{"formula": "Ge at the Σ13 (510)[001] symmetric tilt grain boundary in bcc Mo", "case": "one solute atom per 0.76 nm²", "xc": "PBEsol", "remark": "only its sign in r2SCAN was checked against measurements", "Rice-Wang strengthening energy per solute atom (positive = strengthening, negative = embrittling), solute left at its as-cleaved site [eV]": -1.19}
{"formula": "ZrSiO4", "sg": "I41/amd", "case": "interstitial Pt", "xc": "r2SCAN", "shortest Pt–O separation, defect charge +4 [Å]": 1.99, "shortest Pt–O separation, defect charge +3 [Å]": 1.99, "shortest Pt–O separation, defect charge +2 [Å]": 1.98, "shortest Pt–O separation, defect charge +1 [Å]": 2.01, "shortest Pt–O separation, defect charge 0 [Å]": 2.01, "shortest Pt–Si separation, defect charge -2 [Å]": 2.21}
{"formula": "α-Al2O3", "case": "Cu(i)-Zn(Al) pair, charge +1, spin 1/2, about C1 symmetry, nucleus: O with 3 Al at 1.84 to 1.96 Å, 1 Cu at 2.09 Å and 1 Zn at 2.11 Å, 2.09 Å from the atom with the most spin", "xc": "PBEsol on HSE06 geometries", "isotropic ¹⁷O HFCC [MHz]": 3.00, "uniaxial hyperfine constant b of the oxygen-17 nucleus (A∥ = a + 2b) [MHz]": -0.56, "CQ(¹⁷O) [MHz]": 1.48, "spin density integrated over the atom's Voronoi cell [electrons]": -0.004}
{"formula": "ordered GeSe0.25S0.75", "sg": "P-1, triclinic", "case": "Sb(Ge) center, an ordered alloy, on the 2i site with 3 S neighbours at a mean 2.44 Å", "xc": "r2SCAN+rVV10", "QTAIM charge of the Sb atom with the defect in the +1 charge state [e]": 1.23, "QTAIM charge of the Sb atom with the defect in the -1 charge state [e]": 0.71}
{"formula": "unsupported (100) nanosheet comprising 8 cationic layers of t-ZrO2 (P42/nmc)", "case": "indexed on a 3.6 × 3.6 × 5.2 Å cell, with 3 × (O added as a peroxide) on each face per 37 Å² cell", "xc": "LDA on r2SCAN+rVV10 geometries", "remark": "not checked against measurements; it may have no barrier to the lower form; only metastable", "abs(E_vac(top face) − E_vac(bottom face)) [eV]": 0.37}
{"formula": "wurtzite-phase ZnO(0001) ALD starting surface with 5.6 bridging hydroxyls (OH) per nm²", "case": "reaction O-H* + In(acac)3 → O-In(acac)2* + Hacac (first ligand exchange), 1.08 nm² cell", "xc": "r2SCAN+rVV10", "remark": "crowded by its periodic images; the polar slab has an unscreened field", "zero-point energy correction to the activation energy from the adsorbed state [eV]": -0.02, "ZPE correction to the apparent activation barrier, measured from the separated reactants [eV]": 0.01}
{"formula": "single niobium adatom at an A-type step, with its square microfacet, on Ni(111)", "xc": "RPBE", "remark": "the same calculation in r2SCAN+rVV10 missed its lab check on barriers; the adatom is metastable, as it's lower once it enters or rearranges the surface", "energy barrier for adatom hops across the upper terrace [eV]": 0.091, "energy barrier for hops parallel to the step, at its lower edge [eV]": 0.384, "Ea for step descent by hopping (initial state at the upper step edge) [eV]": 1.146, "ES barrier for descent by hopping, E_saddle(step) − E_saddle(terrace) [eV]": 1.158, "downhill exchange barrier at the step, from the upper edge [eV]": 0.006, "step-edge (Ehrlich–Schwoebel) barrier for interlayer exchange, descent saddle minus terrace saddle [eV]": 0.017}
{"formula": "amorphous mixed oxide of indium, gallium and zinc in the atomic proportions 1:3:2", "case": "O atom (neighbours Zn at 1.91 Å (which has 4 O), Zn at 1.93 Å (4 O), Zn at 2.01 Å (4 O), Ga at 2.23 Å (5 O)), defect-free, quenched sample 5, 1 eV broadening, energy scale calibrated to ZnO's measured peak", "xc": "r2SCAN with half a core hole", "remark": "not checked against measurements; a learned potential made the glass", "peak absorption cross section at the oxygen K edge (1st peak out of 2) [Mb]": 1.46, "σ_abs at O K-edge peak 2 of 2 [Mb]": 0.89}
{"formula": "clean m-ZrO2(-111)", "case": "reaction Zr(OiPr)3* + iPrOH(g) → Zr(OiPr)4* + H* (on O) at a top Zr atom (originally bonded to 6 O), 1.33 nm² cell", "xc": "ωB97M-V//r2SCAN+rVV10", "remark": "not checked against measurements; a state may be metastable; crowded by its periodic images; the last uptake includes an O atom's return to its site", "reaction energy of the ligand's uptake [eV]": -0.75}
{"formula": "reaction Ru(C6H6)(chd)* → Ru(cyclo[CCHCHCHCHCH])(chd)* + H* on Al-terminated RuAl(100) precovered with 16.1 H per nm²", "case": "1.61 nm² cell, chd: 1,3-cyclohexadiene", "xc": "r2SCAN+rVV10//rev-vdW-DF2", "remark": "the same calculation in rev-vdW-DF2 missed its lab check on clean surfaces' barriers; the barrier may be too high, as the path starts above the reactants' lowest state; any barrier to entering the layer is left out", "TS energy vs. gas-phase reactant [eV]": -0.03}
{"formula": "gas-phase protolysis Ti(CH3)2Cp2 + N2H4 → Ti(NH2NH)(CH3)2Cp + CpH", "xc": "PBE0-D3(BJ)//ωB97X-D3(BJ)", "remark": "the same calculation in ωB97M-V missed its lab check on activation energies", "H(TS) − H(separated reactants) at 298 K on the singlet (S = 0) surface [kJ mol⁻¹]": 71.6}
{"formula": "amorphous GaF3 (a-GaF3)", "case": "reaction Ga* + F* + C2H6(g) → Ga(C2H5)* + HF(g) at a top Ga atom (originally bonded to 5 F), 1.39 nm² cell", "xc": "RPBE//r2SCAN+rVV10", "remark": "not checked against measurements; one site of one small amorphous model", "reaction energy of the ligand's uptake [eV]": 0.39}
{"formula": "Y2O3 in non-crystalline form", "case": "one He atom, at one cell's bottleneck, in a ring of 3 Y and 3 O atoms, centred 1.68 Å from the nearest atom of the undisturbed glass, closest contact He to O 2.08 Å", "xc": "r2SCAN+rVV10", "remark": "not checked against measurements; a learned potential made the glass; bonds of the glass change", "activation energy for permeation, from the gas phase to the top of the easiest path through the glass [eV]": 1.43, "energy barrier for diffusion along the easiest path through the glass (highest point minus lowest-energy site) [eV]": 1.28, "zero-point energy correction to the permeation barrier [eV]": 0.09}
{"formula": "SiH(NMe2)3 adsorbed on fluorinated anatase TiO2(101), with 5.2 terminal F and 5.2 bridging F per nm²", "case": "coverage 0.86 per nm², intact", "xc": "r2SCAN+rVV10", "remark": "the gap nearly closes, so it's sensitive to the cell and method; at best metastable, as a reacted form is lower in r2SCAN+rVV10", "deformation energy of the surface [eV]": 0.25, "adsorbate contribution to the deformation energy [eV]": 0.12, "interaction energy between the deformed adsorbate and the deformed surface [eV]": -1.43, "ΔEc,nl on adsorption (nonlocal dispersion term) [eV]": -0.48}
{"formula": "Zn segregant at the Σ11 (113)[1-10] STGB in fcc Al", "case": "substituting on the most compressed Al site, one solute atom per 0.93 nm²", "xc": "r2SCAN", "remark": "this method missed its lab check", "energy change on moving the solute from a substitutional site in bulk Al to the segregation site [eV]": 0.03}
{"formula": "baddeleyite-type HfO2", "case": "Vac(O)-Ca(Hf) pair, in its lowest form at each charge", "xc": "r2SCAN", "remark": "not checked against measurements", "lowest eigenvalue of the elastic dipole tensor in charge state 0 (positive for lattice expansion) [eV]": 6.0, "middle principal value of the elastic dipole tensor Pij at q = 0 (positive = expands the crystal) [eV]": 7.2, "highest principal component of the elastic dipole tensor, P_max (charge state 0, positive for expansion of the host) [eV]": 8.1}
{"formula": "bixbyite In2O3", "sg": "Ia-3, cubic", "case": "Zn(In)-Ti(In) pair, charge 0, on the In site with 6 O at 2.18 Å and the In site with 6 O at 2.13 to 2.23 Å, atom: Ti with 6 O at 1.86 to 2.14 Å, part of the defect", "xc": "r2SCAN", "ground-state Bader charge of Ti [e]": 2.33}
{"formula": "OH-terminated 4H-SiC(0001) (one OH per surface Si atom)", "case": "band of the Si-O stretch of OH bonded to Si (mixed with the bend of OH bonded to Si; motion of the slab's own bonds; 9 modes per cell) at the reacting site after the step O-H* + HfCl4 → O-HfCl3* + HCl, 1.0 nm² cell", "xc": "r2SCAN+rVV10", "remark": "an idealized termination; the product may have lower forms", "intensity-weighted average harmonic wavenumber [cm⁻¹]": 888, "harmonic frequency with H replaced by D [cm⁻¹]": 874}
{"formula": "amorphous mixed oxide of indium, gallium and zinc in the atomic proportions 1:2:1", "case": "O atom (bonded to 1 In and 2 Ga; 2.69 Å from the defect) at an O vacancy (charge +2; the missing O was bonded to 1 In, 1 Ga and 2 Zn; nearest metals Ga at 2.5 Å, In at 2.6 Å, Zn at 2.6 Å, Zn at 3.4 Å and Ga at 3.5 Å)", "xc": "r2SCAN", "remark": "such values missed their lab check; a learned potential made the glass", "C_Q (e²qQ/h) of ¹⁷O [MHz]": 4.65, "EFG asymmetry parameter η": 0.41}
{"formula": "AlN", "case": "Zr(Al)-Be(Al) pair, in its lowest form at each charge", "xc": "HSE06", "remark": "not checked against measurements", "lowest eigenvalue of the elastic dipole tensor in charge state 0 (positive for lattice expansion) [eV]": -0.5, "middle principal value of the elastic dipole tensor Pij at q = 0 (positive = expands the crystal) [eV]": 7.2, "highest principal component of the elastic dipole tensor, P_max (charge state 0, positive for expansion of the host) [eV]": 7.7}
{"formula": "a Si dangling bond (backed by three O) near the interface of SiO2 on Si0.75Ge0.25(110) strained to Si", "case": "4.3 Å into the amorphous SiO2 from interface 2, total charge 0, reaction: Si-F + H2O → Si-OH + HF", "xc": "RPBE + transition-state theory with a kT/h prefactor", "remark": "one path at one site in one model; not checked against measurements", "common logarithm of the forward rate coefficient in s⁻¹, with zero-point correction, at 125 °C": -1.0, "common logarithm of the forward rate coefficient in s⁻¹, with zero-point correction, at 400 °C": 4.9, "base-10 logarithm of the reverse rate constant (s⁻¹) including zero-point energy at 125 °C": 5.0, "base-10 logarithm of the reverse rate constant (s⁻¹) including zero-point energy at 400 °C": 8.5}
{"formula": "amorphous Ga-Zn-O with Ga:Zn = 1:1", "case": "O atom (bonded to 2 Ga and 1 Zn; 2.83 Å from the defect) at an O vacancy holding one H (charge +1; as H on metal; the missing O was bonded to 2 Ga and 1 Zn; nearest metals Ga at 1.8 Å, Zn at 2.0 Å, Ga at 2.8 Å, Ga at 3.5 Å and Ga at 3.6 Å)", "xc": "LAK on r2SCAN geometries", "remark": "such values missed their lab check; a learned potential made the glass", "C_Q (e²qQ/h) of ¹⁷O [MHz]": 4.74}
{"formula": "Ag segregated at the Σ9 (221)[1-10] symmetric tilt grain boundary in fcc Rh", "case": "substituting for Rh 2.4 Å from the boundary plane, one solute atom per 0.87 nm²", "xc": "r2SCAN", "remark": "this method missed its lab check", "energy change on moving the solute from a substitutional site in bulk Rh to the segregation site [eV]": -0.23}
{"formula": "gas-phase protolysis RuCp2 + PH3 → Ru(PH2)Cp + CpH", "xc": "PBE0-D3(BJ)//ωB97X-D3(BJ)", "remark": "the same calculation in ωB97M-V missed its lab check on transition metals' reaction enthalpies", "ΔH of reaction at 298 K [kJ mol⁻¹]": 244.2}